DFT results

## Sc$_3$TaCo$_4$ intermetallic (P4/mmm)
LDA results
remark: doubtful: it includes the strain energy of another functional's geometry
formation energy: -0.4 eV/atom

## Ta$_6$Nb$_6$PdPt$_3$ intermetallic (R3)
MACE-MPA-0 (machine-learned potential) results
formation energy: -0.4 eV/atom

## ordered Ga$_{0.125}$Al$_{0.875}$P$_{0.25}$As$_{0.75}$ (Pm)
TASK results
remark: doubtful
mean electron effective mass: 0.33 m_e

## HfIrSn intermetallic (F$\bar{4}$3m)
PBEsol results
volume: 21 Å³/atom

## arsenic monoselenide (P2$_1$/c)
r2SCAN+D3(BJ) results
hole mass (harmonic mean over directions): 0.807 m_e

## MgPb3S4 (C2/m), +1% biaxial strain in the (001) plane
HSE06 results
mean electron effective mass: 0.26 m_e

## La$_2$PdCuGe$_2$ (lanthanum palladium copper germanide) (P$\bar{6}$m2)
PBEsol results
remark: doubtful: the average over energy may be far from the value at the Fermi level itself, and can even change the other way
density of states within about 0.2 eV of the Fermi level: 0.676 states/eV per atom

## La$_2$CCl$_2$ (P$\bar{3}$m1)
r2SCAN+SOC results
mean electron effective mass: 0.59 m_e